DFT results

Ca3SiO (space group Pnma), -2.25% uniaxial strain along [100], other dimensions held | DFT (r2SCAN) | E_strain: 5.012 meV per atom | stress along the uniaxial loading direction (positive for tension): -3.304 GPa
Co2Pd5Ni5 (space group C2/m) | r²SCAN+rVV10 | net magnetization: 0.8 μ_B/atom
Lu2Ni8ZnAu (space group P-4m2, tetragonal) | PET-OMat-S (machine-learned potential) | GH: 64.23 GPa | E_VRH: 168.3 GPa | second-order elastic constant C11: 239.1 GPa | second-order elastic constant C12: 91.83 GPa | second-order elastic constant C13: 111.8 GPa | second-order elastic constant C33: 220.1 GPa
Ag7Cu (space group P4/mmm, tetragonal), +2% (110) biaxial strain, out-of-plane dimension fixed | MACE-MPA-0 (machine-learned potential) | E_strain: 7.208 meV per atom | average in-plane stress (σxx + σyy)/2 (tensile > 0): 3.134 GPa